First-principles data

MEAM (force field) gives tetragonal Ni5Co4Fe4 in #87 (remark: without LO-TO splitting) a highest Γ-point phonon frequency of 291 1/cm.
PET-OMat-S (machine-learned potential) gives tetragonal Ag3Au4Pd in #139 (remark: without LO-TO splitting) a highest Γ-point phonon frequency of 157 1/cm.